We ran r²SCAN ΔSCF on r²SCAN+rVV10 geometries on a Cl atom (in Cl3V; bonded to V; accepting an H bond from O; one of 2 alike) of the adsorbed product of the step O-H* + VCl4 → O-VCl3* + HCl on α-cristobalite SiO2(101) surface with 4.9 single silanol groups per nm² (coverage 0.61 per nm²) (remark: not checked against measurements; the product may have lower forms) and found that its Cl 2p3/2 binding energy shift relative to Cl bonded to H in gas-phase HCl is -2.78 eV, its initial-state component of the Cl 2p3/2 binding energy shift with respect to Cl bound to H in gaseous HCl is -0.32 eV and its Cl 2p3/2 core-level shift minus its initial-state part, relative to Cl bonded to H in gas-phase HCl is -2.46 eV. When the protonolysis reaction TaF4I(g) + HI(g) → TaF3I2(g) + HF(g) is calculated with CCSD(T)//ωB97X-D3(BJ) (remark: the same calculation in ωB97M-V missed its lab check on transition metals' reaction enthalpies), the ΔH of reaction at 298 K is 41.6 kJ/mol.